DFT results

[GGA-PBE] Cs6OBrCl3 (R-3c): electron effective mass = 0.39 m_0
[r²SCAN] ordered RuGe0.75Si0.25 (R3), Al-for-Si substitution, 1 in 4: substitution energy = -0.12 eV